Simulation summary

crystal & symmetry & system & method & result & experiment \\
\hline
Sr$_2$CaO$_3$ & P$\bar{3}$m1 & - & DFT-LDA & average volume per atom 15 Å³/atom & - \\
greenockite (cadmium sulphide) & - & biaxial ε$_∥$ = +3%, (0001) plane & HSE06 hybrid DFT & calculated smallest valence-to-conduction band gap at the same k-point 2.078 eV & unstrained CdS (greenockite, P63mc): band gap 2.4 eV \\